SiTe₂(010) slab in Ibam, top layer Te, then Si by r2SCAN+rVV10 -> outer atoms move out from slab middle (Te) 0.10 Å
Mg₂B(101̄1) slab in P3̄m1, top layer Mg, then Mg and B by r2SCAN -> outer atoms move out from slab middle (Mg) 0.37 Å
BiIn₂IrO₈(010) slab in Cmmm, top layer 2 O, then BiIn₂IrO₄ by r2SCAN -> outer atoms move out from slab middle (O) 0.06 Å
ZrPtZn₅(112) slab in P4/mmm, top layer 2 Zn, then ZrPtZn by r2SCAN -> outer atoms move out from slab middle (Zn) 0.00 Å
SrCrF₆(100) slab in C2/m, top layer F, then 2 F by r2SCAN+U -> outer atoms move out from slab middle (F) -0.10 Å
TiIrPtAl in I-4m2, (001) surface, ending in half a plane of IrPt over TiAl by r2SCAN -> outer atoms move out from slab middle (Ir) -0.32 Å, outer atoms move out from slab middle (Pt) -0.26 Å
NiAs-type TiAs in P63/mmc, (0001) surface, ending in half a plane of As over Ti by r2SCAN -> outer atoms move out from slab middle (As) -0.04 Å
CuZn₂AlSe₄(001) slab in I4̄2m, top layer half a layer of Zn, then 2 Se by r2SCAN -> outer atoms move out from slab middle (Zn) -1.30 Å
ZnAs₂(001) slab in P2₁/c, top layer ZnAs, then ZnAs and 2 As by r2SCAN -> outer atoms move out from slab middle (As) -0.41 Å, outer atoms move out from slab middle (Zn) -0.94 Å
YBO₂Te(120) slab in Cmc2₁, top layer Te (out of YTe), then O, B, Y (out of YTe) and O by r2SCAN -> outer atoms move out from slab middle (Te) -0.06 Å
BaMnP2O7 in P21/c, (011) surface, ending in Ba over O, Mn and O by r2SCAN+U -> outer atoms move out from slab middle (Ba) -0.43 Å
Mo₂RuB₂(110) slab in Pnnm, top layer Ru, then Mo by r2SCAN -> outer atoms move out from slab middle (Ru) -0.14 Å
spinel FeSc₂S₄(110) slab, top layer half a layer of ScS₂, then FeScS₂ by r2SCAN -> outer atoms move out from slab middle (S) -0.06 Å, outer atoms move out from slab middle (Sc) -0.54 Å
HfSe₂(0001) slab in R3̄m, top layer Se, then Hf by r2SCAN+rVV10 -> outer atoms move out from slab middle (Se) 0.00 Å
SrGeS₃(001) slab in C2/m, top layer SrS₃, then 2 Ge by r2SCAN+rVV10 -> outer atoms move out from slab middle (S) 0.09 Å, outer atoms move out from slab middle (Sr) -0.24 Å
Bi₃SeS₃(100) slab in P2₁/m, top layer Bi, then 2 S by r2SCAN+rVV10 -> outer atoms move out from slab middle (Bi) 0.10 Å
Au₄In(001) slab in C2/m, top layer half a layer of In, then Au by r2SCAN -> outer atoms move out from slab middle (In) -0.20 Å
La₅ZnTe₄(110) slab in I4/m, top layer LaTe, then Te by r2SCAN+rVV10 -> outer atoms move out from slab middle (La) -0.23 Å, outer atoms move out from slab middle (Te) 0.14 Å
Zr₃GaN(130) slab in Cmcm, top layer Ga, then Zr by r2SCAN -> outer atoms move out from slab middle (Ga) 0.02 Å
RhPtIn₄(100) slab in P4/mmm, top layer half a layer of RhIn₂, then PtIn₂ by r2SCAN -> outer atoms move out from slab middle (Rh) -0.12 Å, outer atoms move out from slab middle (In) -0.06 Å
Bi2In2Te5 in P-3m1, (10-10) surface, ending in Te (out of BiTe2) over BiTe (out of BiTe2) and In2Te by r2SCAN+rVV10 -> outer atoms move out from slab middle (Te) -0.48 Å
PN₂H(001) slab in P2₁2₁2₁, top layer H, then N and P by r2SCAN -> outer atoms move out from slab middle (H) 0.60 Å
Ti₂AlC MAX phase(101̄1) slab, top layer half a layer of C, then Al by r2SCAN -> outer atoms move out from slab middle (C) -0.26 Å
pyroxene SrCoGe₂O₆(110) slab, top layer O, then CoO by r2SCAN+U -> outer atoms move out from slab middle (O) 0.00 Å
Dy2Ni2Al in Immm, (001) surface, ending in Dy over Ni2Al by r2SCAN -> outer atoms move out from slab middle (Dy) -0.17 Å
La₃Ir₂(101̄1) slab in R3̄, top layer Ir, then La and La by r2SCAN -> outer atoms move out from slab middle (Ir) -0.28 Å
HoAgPb(101̄0) slab in P6₃mc, top layer AgPb, then 2 Ho by r2SCAN -> outer atoms move out from slab middle (Ag) -0.02 Å, outer atoms move out from slab middle (Pb) 0.16 Å
FeCr₂S₄(100) slab in C2/m, top layer half a layer of Fe, then 2 S by r2SCAN -> outer atoms move out from slab middle (Fe) -0.47 Å
Ni₃Bi₂S₂(111) slab in C2/m, top layer half a layer of Ni, then S by r2SCAN -> outer atoms move out from slab middle (Ni) -0.51 Å
La₂BiCuS₅(101) slab in Pnma, top layer LaS, then Bi by r2SCAN -> outer atoms move out from slab middle (La) -1.32 Å, outer atoms move out from slab middle (S) -0.30 Å
ZnRhF₅(001) slab in C2/c, top layer half a layer of Rh, then F by r2SCAN -> outer atoms move out from slab middle (Rh) -0.94 Å
Bi₂GeO₅(110) slab in Cmc2₁, top layer O, then Bi and Ge by r2SCAN -> outer atoms move out from slab middle (O) -0.32 Å